1. tetragonal barium tungstate, -3.6% uniaxial strain parallel to [001]: GW (G₀W₀@r2SCAN) calculated minimum direct band gap 7.205 eV
2. Mg3BN3 (space group P63/mmc): hybrid DFT (HSE06) calculated minimum direct band gap 2.598 eV
3. monoclinic Nb₁₃LiO₃₃ (space group C2/m): DFT-PBEsol calculated minimum direct band gap 2.213 eV
4. monoclinic C₂H₆Hg (space group P2₁/c), P = 1 GPa: PBEsol+D3(BJ) calculated minimum direct band gap 4.170 eV
5. orthorhombic AgS₂TaO₇ (space group Cmcm): DD-r2SCANH calculated minimum direct band gap 4.488 eV, 50th-percentile optical transition energy 10.47 eV
6. SrZnSi2O6 (space group R-3): DFT (LDA) calculated minimum direct band gap 3.772 eV
7. orthorhombic CaLi₂PH (space group Cmcm): evGW0@r2SCAN calculated minimum direct band gap 3.091 eV
8. BaAuBiSe3 (space group P21/m): hybrid DFT (HSE06) calculated minimum direct band gap 1.425 eV
9. rhombohedral WTl₆O₁₂ (space group R-3): GW (G₀W₀@r2SCAN) calculated minimum direct band gap 1.057 eV
10. orthorhombic SnPbS₂ (space group Amm2), biaxially strained by +1% in the (001) plane: rVV10 (remark: doubtful) calculated minimum direct band gap 0.801 eV
11. trigonal Ga₅InAsSb₅ (space group P3m1), +2.4% uniaxial strain parallel to [0001]: PBEsol0 calculated minimum direct band gap 0.978 eV
12. tetragonal AuRbCs₄O₂Se (space group P4/mmm): TASK calculated minimum direct band gap 3.033 eV
13. tetragonal CTe₂ (carbon ditelluride) (space group P4₂/mnm): hybrid DFT (HSE06) calculated minimum direct band gap 2.027 eV, hole eff. mass (directional harmonic avg.) 0.463 m_e
14. triclinic HgZn₅Se₆ (space group P1): r2SCANh calculated minimum direct band gap 1.551 eV, 50th-percentile optical transition energy 5.170 eV
15. hexagonal SiHBr₃ (space group P6₃), P = 8 GPa: vdW-DF2 calculated minimum direct band gap 3.734 eV
16. monoclinic SnRhS (space group P2₁/c): DFT (r2SCAN) calculated minimum direct band gap 0.597 eV
17. monoclinic C₆H₁₄O₅ (space group C2), P = 3 GPa: HISS calculated minimum direct band gap 8.750 eV, hole eff. mass (directional harmonic avg.) 1.749 m_e
18. tetragonal Bi₂Mg₂RbCs (space group P4mm): WC calculated minimum direct band gap 0.531 eV
19. monoclinic TiLi₂Na₂S₂O₂ (space group C2/m), P = 16 GPa: hybrid DFT (HSE06) calculated minimum direct band gap 0.993 eV, 50th-percentile optical transition energy 6.003 eV
20. CuAu-ordered GaP₀.₅As₀.₅: GW (G₀W₀@PBEsol) calculated minimum direct band gap 1.802 eV; vs experiment: GaP0.5As0.5 (alloy, F-43m): smallest direct gap 2.04 eV (polycrystal, 1e+17 carriers per cm³, 300 K, electroreflectance)
21. monoclinic Zr₂TiS₅Se (space group Cm), -2.25% biaxial strain parallel to (001), zero out-of-plane strain: PBE0 calculated minimum direct band gap 1.920 eV, 50th-percentile optical transition energy 5.003 eV
22. monoclinic ordered RuAl₁.₅Ga₀.₅ (space group C2): DFT-PBEsol (remark: doubtful: the gap is so narrow that the bands may be crossed or inverted) calculated minimum direct band gap 1.105 eV
23. hexagonal ZrMgSe₂ (space group P6₃/mmc): r2SCANh calculated minimum direct band gap 1.471 eV
24. tetragonal LaKBr₄ (space group P4/mmm): hybrid DFT (HSE06) calculated minimum direct band gap 4.448 eV, arithmetic mean of the Voigt and Reuss shear moduli 11.02 GPa, Young's modulus E in the Hill approximation 28.67 GPa, elastic stiffness coefficient c11 48.54 GPa, elastic stiffness coefficient c12 28.98 GPa, elastic stiffness coefficient c13 9.94 GPa